## α-cristobalite SiO<sub>2</sub>(101) surface with 4.9 single silanol groups per nm², C atom (in C8H21HfO4; bonded to 3 H and C; C-C 1.51 Å; one of 2 alike) of reacted Hf(OEt)4 (turned into C8H21HfO4 (with H from the slab, on O)), 0.61 nm⁻² coverage
r2SCAN on r2SCAN+rVV10 geometries results
remark: other products may be lower
Q<sub>Bader</sub> of C (ground state): 0.04 e
Bader charge on C in the core-hole state, including the charge of the hole: -1.12 e
increase in the adsorbate's Bader electron population with the core hole (an overestimate of the charge transfer): 0.06
range of initial-state C 1s core-level shifts among like atoms (max − min): 0.08 eV